Simulation summary

- La2ScNi2 (P4/mbm): r2SCAN number of 3d electrons per nickel atom in filled states 8.9, occupied Ni 3d band centre relative to EF -1.85 eV
- LaNiGa (Pnma): r2SCAN number of 5d electrons per lanthanum atom in filled states 2.4, occupied La 5d band centre relative to EF -2.30 eV, number of 4f electrons per lanthanum atom in filled states 0.2, occupied La 4f band centre relative to EF -1.47 eV, number of 3d electrons per nickel atom in filled states 8.8, occupied Ni 3d band centre relative to EF -1.82 eV
- CaUSbO2 (I4mm): r2SCAN number of 5p electrons per antimony atom in filled states 3.9, occupied Sb 5p band centre relative to EF -1.91 eV, number of 2p electrons per oxygen atom in filled states 4.8, occupied O 2p band centre relative to EF -5.14 eV
- La2TaVN5 (P21): r2SCAN number of 3d electrons per vanadium atom in filled states 3.2, occupied V 3d band centre relative to EF -4.43 eV, number of 2p electrons per nitrogen atom in filled states 4.0, occupied N 2p band centre relative to EF -4.10 eV
- LISe (R-3m): r2SCAN number of 5s electrons per indium atom in filled states 1.0, occupied In 5s band centre relative to the VBM -5.51 eV, number of 5p electrons per indium atom in filled states 1.6, number of 4p electrons per selenium atom in filled states 4.8, occupied Se 4p band centre relative to the VBM -1.89 eV
- W2Rh5Pt5 (C2/m): r2SCAN number of 5d electrons per tungsten atom in filled states 4.7, occupied W 5d band centre relative to EF -3.82 eV, number of 4d electrons per rhodium atom in filled states 8.2, occupied Rh 4d band centre relative to EF -2.93 eV, number of 5d electrons per platinum atom in filled states 8.8, occupied Pt 5d band centre relative to EF -4.17 eV
- TlLa2FeO6 (P21/c): r2SCAN+U number of 6s electrons per thallium atom in filled states 0.7, occupied Tl 6s band centre relative to the VBM -6.20 eV, number of 6p electrons per thallium atom in filled states 0.7, occupied Tl 6p band centre relative to the VBM -3.47 eV, number of 2p electrons per oxygen atom in filled states 4.9, occupied O 2p band centre relative to the VBM -2.45 eV
- La2Ni3Zn2 (C2/m): r2SCAN number of 3d electrons per zinc atom in filled states 9.9, occupied Zn 3d band centre relative to EF -7.42 eV
- Ca3Si2As4 (C2/c): r2SCAN number of 3p electrons per silicon atom in filled states 2.5, number of 4s electrons per arsenic atom in filled states 1.7, occupied As 4s band centre relative to the VBM -10.07 eV, number of 4p electrons per arsenic atom in filled states 4.4, occupied As 4p band centre relative to the VBM -1.95 eV
- Zr2Ga (P63/mmc): r2SCAN number of 4d electrons per zirconium atom in filled states 3.1, occupied Zr 4d band centre relative to EF -1.42 eV, number of 4s electrons per gallium atom in filled states 1.1, occupied Ga 4s band centre relative to EF -6.55 eV, number of 4p electrons per gallium atom in filled states 2.4, occupied Ga 4p band centre relative to EF -2.09 eV
- Na2Ca3PuS6 (C2/m): r2SCAN number of 6d electrons per plutonium atom in filled states 2.4, number of 5f electrons per plutonium atom in filled states 5.0, occupied Pu 5f band centre relative to the VBM -1.38 eV, number of 3p electrons per sulfur atom in filled states 5.1, occupied S 3p band centre relative to the VBM -1.69 eV
- Sc6As3P2S (C2/m): r2SCAN number of 3p electrons per phosphorus atom in filled states 4.1, occupied P 3p band centre relative to EF -3.16 eV, number of 3p electrons per sulfur atom in filled states 4.8, occupied S 3p band centre relative to EF -4.98 eV
- KAcS2 (R-3m): r2SCAN+rVV10 number of 3p electrons per potassium atom in filled states 6.0, occupied K 3p band centre relative to the VBM -12.29 eV, number of 6d electrons per actinium atom in filled states 1.7, number of 5f electrons per actinium atom in filled states 0.5, occupied Ac 5f band centre relative to the VBM -1.49 eV, number of 3p electrons per sulfur atom in filled states 4.8
- C6H18O6P3RuS6 (C2/c): r2SCAN+rVV10 number of 3p electrons per phosphorus atom in filled states 1.3, occupied P 3p band centre relative to the VBM -6.42 eV, number of 2p electrons per oxygen atom in filled states 4.3, occupied O 2p band centre relative to the VBM -5.73 eV, number of 3p electrons per sulfur atom in filled states 4.5, occupied S 3p band centre relative to the VBM -3.07 eV
- Hf2AlSn3 (Amm2): r2SCAN number of 5p electrons per tin atom in filled states 2.7, occupied Sn 5p band centre relative to EF -3.45 eV
- Ni12AlSb3 (P4/mmm): r2SCAN number of 3d electrons per nickel atom in filled states 8.9, occupied Ni 3d band centre relative to EF -2.06 eV, number of 3p electrons per aluminum atom in filled states 2.4, occupied Al 3p band centre relative to EF -4.31 eV, number of 5s electrons per antimony atom in filled states 1.6, occupied Sb 5s band centre relative to EF -11.12 eV
- Na3AuO3 (P42/mnm): r2SCAN number of 5d electrons per gold atom in filled states 8.8, occupied Au 5d band centre relative to the VBM -4.16 eV, number of 2p electrons per oxygen atom in filled states 5.1, occupied O 2p band centre relative to the VBM -1.98 eV
- Zn7O2(AsO6)(AsO4) (Imma): r2SCAN number of 3d electrons per zinc atom in filled states 9.9, occupied Zn 3d band centre relative to the VBM -5.08 eV, number of 4s electrons per arsenic atom in filled states 0.6, occupied As 4s band centre relative to the VBM -10.50 eV, number of 4p electrons per arsenic atom in filled states 1.2, occupied As 4p band centre relative to the VBM -6.57 eV
- V2Mo2Cr (Cmcm): r2SCAN number of 3d electrons per vanadium atom in filled states 3.9, occupied V 3d band centre relative to EF -1.62 eV, number of 4d electrons per molybdenum atom in filled states 5.3, occupied Mo 4d band centre relative to EF -2.43 eV, number of 3d electrons per chromium atom in filled states 5.1, occupied Cr 3d band centre relative to EF -1.74 eV
- calcium selenite (P21/c): r2SCAN+rVV10 number of 4p electrons per selenium atom in filled states 2.1, occupied Se 4p band centre relative to the VBM -4.74 eV, number of 2p electrons per oxygen atom in filled states 5.0, occupied O 2p band centre relative to the VBM -2.50 eV
- MoAl5 (R-3c): r2SCAN number of 4d electrons per molybdenum atom in filled states 5.8, occupied Mo 4d band centre relative to EF -2.44 eV, number of 3p electrons per aluminum atom in filled states 2.1, occupied Al 3p band centre relative to EF -4.60 eV
- VFeIrPt (Pmmm): r2SCAN number of 5d electrons per platinum atom in filled states 8.9, occupied Pt 5d band centre relative to EF -4.28 eV
- ZrRhZn (P-62m): r2SCAN number of 4d electrons per zirconium atom in filled states 3.2, occupied Zr 4d band centre relative to EF -2.43 eV, number of 4d electrons per rhodium atom in filled states 8.5, occupied Rh 4d band centre relative to EF -2.87 eV, number of 3d electrons per zinc atom in filled states 9.9, occupied Zn 3d band centre relative to EF -7.28 eV
- Sc3Rh4Ga2 (P-3m1): r2SCAN number of 3d electrons per scandium atom in filled states 1.8, occupied Sc 3d band centre relative to EF -2.37 eV, number of 4d electrons per rhodium atom in filled states 8.4, occupied Rh 4d band centre relative to EF -2.68 eV, number of 4s electrons per gallium atom in filled states 1.2, occupied Ga 4s band centre relative to EF -7.06 eV
- BiRh2Se2 (P21/m): r2SCAN number of 6s electrons per bismuth atom in filled states 1.8, occupied Bi 6s band centre relative to EF -11.41 eV, number of 6p electrons per bismuth atom in filled states 3.0, occupied Bi 6p band centre relative to EF -3.50 eV, number of 4d electrons per rhodium atom in filled states 8.2, occupied Rh 4d band centre relative to EF -2.80 eV
- BaBiAuTe3 (P21/m): r2SCAN+rVV10 number of 5p electrons per barium atom in filled states 6.0, occupied Ba 5p band centre relative to the VBM -13.81 eV, number of 6s electrons per bismuth atom in filled states 2.0, occupied Bi 6s band centre relative to the VBM -11.18 eV, number of 6p electrons per bismuth atom in filled states 2.5, number of 5d electrons per gold atom in filled states 9.8
- YbPdF6 (R-3): r2SCAN number of 2p electrons per fluorine atom in filled states 5.5, occupied F 2p band centre relative to the VBM -4.09 eV
- YNi3B (Imma): r2SCAN number of 4d electrons per yttrium atom in filled states 2.1, occupied Y 4d band centre relative to EF -2.45 eV, number of 3d electrons per nickel atom in filled states 8.8, occupied Ni 3d band centre relative to EF -2.14 eV, number of 2p electrons per boron atom in filled states 2.8, occupied B 2p band centre relative to EF -4.20 eV
- Ba3In2(HPO3)6 (R-3): r2SCAN number of 1s electrons per hydrogen atom in filled states 1.1, occupied H 1s band centre relative to the VBM -3.56 eV, number of 3p electrons per phosphorus atom in filled states 1.5, occupied P 3p band centre relative to the VBM -4.88 eV, number of 2p electrons per oxygen atom in filled states 5.1, occupied O 2p band centre relative to the VBM -2.21 eV
- In2(N2H6)F8·2H2O (P-1): r2SCAN+rVV10 number of 5p electrons per indium atom in filled states 0.6, occupied In 5p band centre relative to the VBM -2.44 eV, number of 2p electrons per oxygen atom in filled states 5.0, occupied O 2p band centre relative to the VBM -2.58 eV, number of 2p electrons per fluorine atom in filled states 5.7, occupied F 2p band centre relative to the VBM -1.27 eV
- CaAuP (P63/mmc): r2SCAN number of 5d electrons per gold atom in filled states 9.6, occupied Au 5d band centre relative to EF -5.99 eV, number of 3p electrons per phosphorus atom in filled states 4.5, occupied P 3p band centre relative to EF -4.04 eV
- CaCO3 (Pnma): r2SCAN number of 2p electrons per carbon atom in filled states 1.4, occupied C 2p band centre relative to the VBM -5.94 eV, number of 2p electrons per oxygen atom in filled states 4.9, occupied O 2p band centre relative to the VBM -3.08 eV